DFT results

WC run on VZn3Pt5 [Imm2] (remark: doubtful: it includes the strain energy of another functional's geometry) finished: mixing energy relative to VZn8 and VPt8 in the I4/mmm structure = -236.2 meV/atom